First-principles data

When tetragonal LiCmSe₂ (I4₁/amd, #141) is calculated with r2SCAN shifted to the HSE06 gap, the refractive index at 589 nm (across c) is 2.83 and the refractive index at 589 nm (along c) is 2.77.